DFT results

1. orthorhombic CSi5 (space group C222), biaxially strained by +4.5% in the (010) plane: HSE06 calculated smallest direct gap 0.426 eV
2. hexagonal CoNi5 (space group P-62m), biaxially strained by +2% in the (0001) plane: r2SCAN volume 10.8 Å³ per atom
3. In2ScB2N5 (space group Cm): r2SCAN (remark: doubtful) hole mass (harmonic mean over directions) 1.242 m_e
4. rhombohedral Sc6MnZnN2 (space group R32): PBEsol calculated band gap 0.00 eV
5. tetragonal Li2CaZrAs4 (space group P4mm): r2SCAN density of states within about 0.2 eV of the Fermi level 0.316 states/eV per atom
6. Mg4RhPd2Ag (space group R-3m): PBEsol density of states within about 0.2 eV of the Fermi level 0.420 states/eV per atom, elastic constant C11 167.0 GPa, elastic constant C12 80.85 GPa, elastic constant C13 56.19 GPa, elastic constant C33 188.4 GPa, elastic constant C44 15.25 GPa
7. tetragonal NaAlTiSe4 (space group I-4): r2SCAN onset of strong absorption (10 per μm) 2.293 eV, reflectance at 589 nm 26.18 %, refractive index at 589 nm 3.085, extinction coefficient at 589 nm 0.171, refractive index at 193 nm 2.044, extinction coefficient at 193 nm 1.181
8. FePt5Zn4 (space group P4/mmm): rVV10 bulk modulus 171 GPa
9. Sc2Se2Te (space group Immm), -0.5% biaxial strain in the (001) plane: r2SCAN calculated smallest direct gap 1.540 eV
10. monoclinic Zr4HfTaMo2C8 (space group C2/m), biaxially strained by -1% in the (001) plane: PBEsol+DMFT largest lasting moment of a d shell in the paramagnet 0.122 μB, largest instantaneous moment of a d shell 1.739 μB, mass enhancement of the quasiparticles 1.060
11. tetragonal RuRh2Al3 (space group P4/mmm): optPBE-vdW calculated band gap 0.00 eV
12. triclinic CuFeBr2I2 (space group P1), biaxially strained by +1% in the (010) plane: HSE06 net magnetic moment 0.00 μB per atom
13. tetragonal Hf5In11 (space group P4mm), using the Ti5In11 cell parameters: mBEEF density of states within about 0.4 eV of the Fermi level 0.358 states/eV per atom
14. cubic ZrTa3C4 (space group Pm-3m): MS2 density of states within about 0.2 eV of the Fermi level 0.279 states/eV per atom
15. CaLiSb2 (space group I4/mmm), on the lattice of CaMgSb2: PBEsol mean distance to the nearest neighbour 2.997 Å, mean distance from the Li site to its 8 nearest neighbours 2.952 Å
16. trigonal In2Sn7 (space group P-31m): PBEsol density of states within about 0.2 eV of the Fermi level 0.443 states/eV per atom